First-principles data

MACE-MPA-0 (machine-learned potential) gives Ag$_3$Cu$_2$NiSn$_2$ (Pmm2, orthorhombic) ((001)-plane biaxial strain: -1.5%) a mean atomic volume of 16.6 Å^3/atom.